Simulation summary

Formula & Space group & Method & Remark & Highest-frequency Γ mode without LO–TO splitting [1/cm] \\
\hline
Ba$_{2}$N$_{8}$Si$_{5}$ & #31 & r²SCAN & without LO-TO splitting & 1146 \\
Cs$_{3}$Ge$_{2}$I$_{7}$ & #139 & r²SCAN+rVV10 & has imaginary modes; without LO-TO splitting & 131 \\
CuInO$_{3}$SSr$_{2}$ & #129 & r²SCAN & has imaginary modes; without LO-TO splitting & 656 \\
CrRbSe$_{2}$ & #160 & r²SCAN & without LO-TO splitting & 268 \\